First-principles data

Q: What does RPBE//r²SCAN+rVV10 give for the reaction Si-H* + Ti(NMe2)4 → Si-Ti(NMe2)3* + HNMe2 (ligand exchange on a hydrogen-ended surface) on Si(100)-(2×1):H, one H per surface dimer atom (A = 1.18 nm² per surface cell) (remark: not checked against measurements)?
A: The adsorption energy before reaction, E(adsorbed) − E(separated) is 0.50 eV, the E(separated products) − E(separated reactants) is 0.73 eV, the ΔE_rxn from the separated reactants to the adsorbed products, prior to desorption is 1.50 eV and the E_des (product) is -0.77 eV.

Task: estimate the RPBE//r²SCAN+rVV10 result for the reaction O-SiH2(NHtBu)* + H2O → O-SiH2(OH)* + tBuNH2 (co-reactant's ligand exchange; following O-H* + SiH2(NHtBu)2 → O-SiH2(NHtBu)* + tBuNH2; the grafted Si is bonded to one O of the surface) on amorphous SiO2 with 4.1 OH per nm² (1.45 nm² cell) (remark: not checked against measurements; one patch of a glass that a learned potential made).
Answer: adsorption energy before reaction, E(adsorbed) − E(separated) -0.14 eV and E(separated products) − E(separated reactants) -0.59 eV